Calculations on Sb$_{\mathrm{Zn}}$ in zinc-blende ZnSe (charge +1, no free-carrier scattering, 1e20 defects/cm³) with r2SCAN + T-matrix and Boltzmann transport (remark: this method missed its lab check on dopants that give free carriers; the defect's scattering is probably a little low) yield a lattice contribution to the thermal conductivity at 200 K of 12.9 W m⁻¹ K⁻¹, a lattice contribution to the thermal conductivity at 400 K of 7.48 W m⁻¹ K⁻¹ and a lattice contribution to the thermal conductivity at 600 K of 5.18 W m⁻¹ K⁻¹. With PBEsol (partly with r2SCAN force constants) + T-matrix and Boltzmann transport, we obtain for Sb$_{\mathrm{Ga}}$ in alpha-gallium(III) nitride (charge +1, 1 unpaired electron, no free-carrier scattering, 1e20 defects/cm³, averaged over directions) (remark: the same calculation in r2SCAN missed its lab check on dopants that give free carriers; the defect's scattering is probably a little low; leaves out scattering by the defect's spin or reorientation) a lattice contribution to the thermal conductivity at 200 K of 102 W m⁻¹ K⁻¹, a lattice contribution to the thermal conductivity at 400 K of 66.6 W m⁻¹ K⁻¹ and a lattice contribution to the thermal conductivity at 600 K of 50.4 W m⁻¹ K⁻¹. Calculations on Sr$_{\mathrm{Zn}}$ in wurtzite zinc(II) oxide (P6$_{3}$mc) (neutral, 1e20 defects/cm³, averaged over directions) with r2SCAN + T-matrix and Boltzmann transport (remark: this method missed its lab check) yield a lattice contribution to the thermal conductivity at 200 K of 43.0 W m⁻¹ K⁻¹, a lattice contribution to the thermal conductivity at 400 K of 22.6 W m⁻¹ K⁻¹ and a lattice contribution to the thermal conductivity at 600 K of 15.0 W m⁻¹ K⁻¹.